Calculated properties

rev-vdW-DF2 run on *CHCHCHC → *CCHCHC + *H over Ir(111) finished: C–H distance in the transition state, breaking bond = 1.46 Å, magnitude of the imaginary vibrational wavenumber at the saddle point, slab kept rigid = 793 cm-1, net Bader charge of the adsorbate at the transition state = -0.61 e, ΔZPE‡ (forward) = -0.14 eV
rev-vdW-DF2 run on cyclo[C(CHCH)CHCHCHCH]* + * → cyclo[C(CCH)CHCHCHCH]* + H* over Mo(110) finished: C–H distance in the transition state, breaking bond = 1.48 Å, magnitude of the imaginary vibrational wavenumber at the saddle point, slab kept rigid = 923 cm-1, net Bader charge of the adsorbate at the transition state = -1.96 e, ΔZPE‡ (forward) = -0.13 eV
rev-vdW-DF2 run on *CHC(O)CHCC(C)CC → *CCC(C)CCHC(C)O + *H over Ru(10-11) finished: C–H distance in the transition state, breaking bond = 1.39 Å, magnitude of the imaginary vibrational wavenumber at the saddle point, slab kept rigid = 381 cm-1, net Bader charge of the adsorbate at the transition state = -2.04 e, ΔZPE‡ (forward) = -0.17 eV
rev-vdW-DF2 run on the reaction CH3C(CH2)OH* → CH3C(CH)OH* + H* on Al/Rh-terminated RhAl(110) finished: C–H distance in the transition state, breaking bond = 1.68 Å, magnitude of the imaginary vibrational wavenumber at the saddle point, slab kept rigid = 748 cm-1, net Bader charge of the adsorbate at the transition state = -0.59 e, ΔZPE‡ (forward) = -0.15 eV